[RPA@PBEsol] tetragonal Fe4Ni3Pt intermetallic in I4/mmm (remark: doubtful: it includes the strain energy of another functional's geometry): mixing energy relative to FePt and FeNi in the P4/mmm structure = 12.93 meV per atom